{"compound": "a 4-layer stack of WS2 in AbA CaC AbA BaB stacking", "system": "sites lettered from the bottom, anions in capitals", "method": "rev-vdW-DF2", "remark": "not checked against measurements", "theoretical electronic band gap [eV]": 1.1}
{"compound": "wurtzite zinc oxide", "system": "substitutional N impurity at the O site, total spin moment of 2 μB in the +3 charge state and 1 μB in the +2 charge state", "method": "HISS", "remark": "one charge is never the lowest (negative U)", "mass-weighted atomic displacement between the relaxed +3 and +2 charge states [amu^½ Å]": 3.69, "maximum ionic displacement between the +3 and +2 charge states [Å]": 0.23}
{"compound": "isolated system of one neutral strontium atom and one neutral thallium atom", "system": "lowest electronic state found, relative to the separated-atom limit", "method": "scalar-relativistic LDA", "remark": "not checked against measurements; lacks spin-orbit coupling, which matters here", "two-body interaction energy at 3 Å separation [eV]": -0.755}
{"compound": "HfO2/SiO2 gate stack on Si(110)", "system": "interstitial O (charge -2; 0.8 Å into the amorphous HfO2 from the SiO2/HfO2 interface nearest the channel's lower face; nearest its centre are O at 0.0 Å, Hf at 2.0 Å and Hf at 2.1 Å) in a stack", "method": "PBEsol on HSE06 geometries", "remark": "atoms' shifts narrowly missed their lab check; one small model of the interface; includes a wider rearrangement of the stack", "initial-state O 1s binding energy shift due to the defect, for a single atom 2.8 Å from the defect centre [eV]": -0.35, "initial-state O 1s binding energy shift due to the defect, for a single atom 2.9 Å from the defect centre [eV]": -0.92, "initial-state O 1s binding energy shift due to the defect, for a single atom 3.0 Å from the defect centre [eV]": -0.38, "defect-induced chemical shift of the oxygen 1s binding energy (initial state, one atom, lower-valued of 2 environments at 3.2 Å from the defect centre) [eV]": -0.46, "initial-state O 1s core-electron binding energy shift (ΔCEBE) induced by the defect on one atom lying 3.2 Å from its centre, the higher in value of 2 classes at that radius [eV]": -0.36, "initial-state Hf 4f binding energy shift due to the defect, for a single atom 3.2 Å from the defect centre [eV]": -0.51}
{"compound": "organosilicate glass (SiCOH) with CH3/Si = 1 (Si22C22O33H66 model)", "system": "reaction Si-O + HCl → Si-Cl + H-O of one molecule with one Si-O bond, at one 1.64 Å bond picked for a low transition state, with the attacked Si bonded to O at 1.61, O at 1.64, O at 1.64 and C at 1.84 Å, and the leaving O to 2 Si at an angle of 127° to the bond, in the product", "method": "r2SCAN+rVV10", "remark": "the glass is a bond-switching model", "Bader atomic charge Q of the attacked silicon centre [e]": 3.07, "leaving O Bader charge [e]": -1.46, "AIM charge on the chlorine atom from the reactant molecule [e]": -0.78, "transferred-H Bader charge [e]": 0.64}
{"compound": "methylated a-SiO2 slab modeling SiOCH, bearing 2.8 Si-CH3 groups and 1.4 OH groups per nm²", "system": "reaction C-H* + RuO4 → C-(RuO4·H)*, 1.45 nm² surface unit cell, gas-phase pressure of 10 Pa", "method": "transition-state theory on optB88-vdW//r2SCAN+rVV10", "remark": "r2SCAN+rVV10 missed its lab check on sticking probabilities; a lower, reacted state exists; one patch of a glass that a learned potential made; the slab may have a lower form", "Arrhenius activation energy referenced to the adsorbed state at 250 °C [eV]": 1.26, "log10(k/s⁻¹) from the adsorbed state at 250 °C": -0.7, "log10 k_r (reverse reaction, k_r in s⁻¹) at 250 °C": -4.1, "log10 of the reaction probability at 250 °C": -10.5}
{"compound": "P42/nmc-phase Hf0.5Zr0.5O2 whose cation sites are 12.5% Y and whose O sites are 3.12% vacant, the vacancies compensating the dopant", "system": "-2% biaxial strain relative to the polar phase's (111) plane, lowest-energy orientation for this phase, one Hf14Zr14Y4O62 SQS cell", "method": "r²SCAN", "remark": "not checked against measurements; the tetragonal cell is distorted, and is tetragonal only on average", "average high-frequency dielectric constant ε_∞": 4.76}
{"compound": "elementary step *Al(CH3)3 + *MoO2Cl2 → *Al(CH3)3Cl + *MoO2Cl on the Mo(110) surface", "method": "harmonic transition-state theory on rev-vdW-DF2", "remark": "this method missed its lab check on barriers; only an estimate, as no saddle converged", "lg(k_f/s⁻¹) at 200 °C, site-normalised, unit coverages": 3.5, "lg(k_f/s⁻¹) at 300 °C, site-normalised, unit coverages": 5.2, "lg(k_f/s⁻¹) at 400 °C, site-normalised, unit coverages": 6.4}